| Compound | Symmetry | Theory | Remark | Result |
|---|---|---|---|---|
| Sr4GeP | P4/mmm | DFT-r2SCAN | - | 4s-projected electron count per Ge site in the occupied bands 1.7; germanium 4s band centre (filled states only, Fermi level at zero) -7.88 eV; 4p-projected electron count per Ge site in the occupied bands 4.4; germanium 4p band centre (filled states only, Fermi level at zero) -1.55 eV; 3p-projected electron count per P site in the occupied bands 4.9; phosphorus 3p band centre (filled states only, Fermi level at zero) -2.83 eV |
| BaDy₂MnO₅ | Pnma, No. 62 | r2SCAN+U | 4f levels left out | E above hull 0.0 meV per atom; density 7.81 g/cc; μ_net without 4f moments 0.00 μB per formula unit |
| CH₄LaNaO₇P₂ | P2₁/c, No. 14 | r2SCAN + SOC | - | spin-splitting energy ΔE (VB) 0.00 meV; linear-in-k valence-band spin-splitting parameter 0.00 eV Å; conduction-band spin splitting 0.00 meV; k-linear conduction-band spin-splitting coefficient 0.00 eV Å |
| NaRaBS₃ | C2/m, No. 12 | DFT-r2SCAN | - | E above hull 0.0 meV per atom; atomization energy per atom 4.39 eV/atom; density 4.11 g/cc; E_form (SOC) -1.456 eV/atom |
| Zr₂IrZn | P2₁/m, No. 11 | DFT-r2SCAN | - | unscreened intraband plasma energy 2.86 eV; lowest principal unscreened plasma frequency 2.37 eV; position of the lowest plasmon resonance 16.08 eV; quasi-static Q_LSPR (−ε_1/ε_2) at 633 nm 0.02; solar absorptance at zero transmittance 45 %; visible transmittance T_vis at a film thickness of 10 nm 26 % |
| Pt2AuIn2 | Immm | DFT-r2SCAN | - | interband imaginary permittivity ε″ at 3 eV 11; interband imaginary permittivity ε″ at 5 eV 7.7 |
| Ni2HfSn | P63/mmc | DFT-r2SCAN | - | perceptual lightness L* 73; redness (a*) 1; b* (CIELAB color) 0.00; CIE 1976 a,b chroma 1 |
| Zr3Rh2AuAl3 | P-62m | DFT-r2SCAN | - | G-modulus 70.3 GPa; Young's modulus 183 GPa; Poisson's ratio 0.30; density 7.92 g/cc; incompressibility K 154 GPa; elastic anisotropy (universal index) 0.39 |
| Sc3TaAl8 | R3m | DFT-r2SCAN | - | C11 233 GPa; C12 46.7 GPa; C13 51.6 GPa; C33 223 GPa; C44 97.6 GPa; C14 5.7 GPa |
| Na2Sn3Br8 | C2/m | r2SCAN+rVV10 shifted to the HSE06 gap | - | n_b(589 nm) 2.25; index of refraction at 589 nm for light polarized 43° from the c-axis 2.25; refractive index at 589 nm for light polarized at 44° to a 2.27 |
| Cu₃Ag₂Ga₈ | P2/m, No. 10 | DFT-r2SCAN | - | 4p-projected electron count per Ga site in the occupied bands 2.2; gallium 4p band centre (filled states only, Fermi level at zero) -3.92 eV |
| Zn₆Ga₂Al | P-1, No. 2 | DFT-r2SCAN | - | C24 -4.4 GPa; C25 0.1 GPa; C26 1.3 GPa; C34 -19.7 GPa; C35 -1.0 GPa; C36 0.6 GPa |